First-principles data

1. BaCu2TiTe3Se (P1): M08-HX calculated band gap 3.9 eV
2. Zr2Au (C2/m): HSE06 calculated band gap 0.0 eV
3. Ti2Pt2GeSi (R3m): DSH+SOC calculated band gap 1.4 eV
4. InGaAsP (P-4m2): HSE06 calculated band gap 1.2 eV
5. Pb3ZnS4 (P4/mmm), on the lattice of Pb3SnS4: r2SCAN+SOC (remark: doubtful: the gap is so narrow that the bands may be crossed or inverted) calculated band gap 0.1 eV
6. AgLaCoAl2 (P4/mmm): HSE06 calculated band gap 0.0 eV
7. Sc3Si5 (P-62m): LDA calculated band gap 0.0 eV
8. RhB (I4/mmm): HSE06 calculated band gap 0.0 eV
9. cupric oxide (F-43m), uniaxially strained by -2.4% along [110]: HSE06 calculated band gap 0.0 eV
10. InScGaAl2N5 (Cm): HSE06 calculated band gap 3.2 eV
11. SnSi6C (Pm): r2SCAN+rVV10 calculated band gap 0.0 eV
12. ZrMo2C (P63/mmc): SCAN+rVV10 calculated band gap 0.0 eV
13. iron disilicide (P4/mmm): GAM calculated band gap 0.0 eV; vs experiment: FeSi2 (β, Cmce): band gap 0.86 eV (quasidirect)
14. BaScAgTe2Se (Cmcm): SG4 calculated band gap 0.3 eV
15. InSiS3 (P-31m): HSE06+D3 calculated band gap 2.3 eV
16. beta-yttrium pyrosilicate: HSE06 calculated band gap 6.6 eV
17. Zn3Ge3P3Sb2As (Cm): r²SCAN (remark: doubtful: the gap is so narrow that the bands may be crossed or inverted) calculated band gap 0.1 eV
18. FeIr2 (P-3m1): HSE06 calculated band gap 0.0 eV
19. Ti2GaSn (I-4m2): HSE06 calculated band gap 0.0 eV
20. SrCa2LaNi (P4/mmm), biaxially strained by -0.75% in the (100) plane: r²SCAN calculated band gap 0.0 eV
21. Ta2NbPt3Al6 (Cmmm): HSE06 calculated band gap 0.0 eV
22. TiNbTa4 (F-43m): LDA (VWN) calculated band gap 0.0 eV
23. Mg2CdZn3O6 (P3m1), biaxially strained by +0.8% in the (10-10) plane: HSE06 calculated band gap 2.9 eV
24. Sc2AgSi2 (P4/mbm): PBEsol calculated band gap 0.0 eV